r2SCAN+rVV10 predicts that initially bare hexagonal La2O3(0001), after adsorbing 7.5 HCl per nm² (1.20 nm² cell) (remark: a rebuilt layer, which a real surface needn't reach; from a provisional projection) has a mean H-O ICOHP (added H bonded to 1 O) of -9.45 eV and a mean H-O bond order ICOBI (added H bonded to 1 O) of 0.77.